First-principles data

With r2SCAN+rVV10, we obtain for K3NpSn2Te6 (C2/m) an unsigned on-site spin magnetic moment (Np, w/ SOC) of 3.13 μ_B.
With r2SCAN meta-GGA, we obtain for CsRb(ClO3)2 (C2/c) a r²SCAN bandgap excluding SOC of 6.08 eV.
Calculations on AgAu7Ga2Sb2 (I4/mmm) with r2SCAN meta-GGA yield an electron occupation of the 4d subshell per silver atom of 9.9, an E_F-referenced center of mass of the occupied Ag 4d partial DOS of -4.52 eV, an electron occupation of the 5d subshell per gold atom of 9.6, an E_F-referenced center of mass of the occupied Au 5d partial DOS of -4.81 eV, an electron occupation of the 4s subshell per gallium atom of 1.5 and an E_F-referenced center of mass of the occupied Ga 4s partial DOS of -6.11 eV.
With r2SCAN meta-GGA, we obtain for YCoSn (C2/m) an electronic density of states N(E_F) with SO coupling of 0.54 per eV per atom.